| formula | case | method | remark | segregation energy from a substitutional site in bulk Cu (negative if bound) [eV] |
|---|---|---|---|---|
| Bi atom at a Σ9 [1-10] asymmetric tilt boundary with (111)/(-1-15) boundary planes in fcc Cu | substituting for Cu 1.2 Å from the boundary plane, one solute atom per 1.00 nm² | DFT-r2SCAN | this method missed its lab check | -0.71 |